MoCp(CO)2(NO) adsorbed on Mo(110) precovered with 6.8 O per nm², 1.75 nm² cell by rev-vdW-DF2 (remark: an adsorbed state may be short-lived) → shortest bond between an Mo atom of the adsorbate and an Mo atom of the surface 2.78 Å, shortest interfacial C–Mo bond, adsorbate C to surface Mo 2.21 Å, shortest interfacial O–Mo bond, adsorbate O to surface Mo 2.10 Å, shortest interfacial N–Mo bond, adsorbate N to surface Mo 2.10 Å, maximum Mo-C bond length within the adsorbate 2.35 Å, C–C bond length in the adsorbate 1.43 Å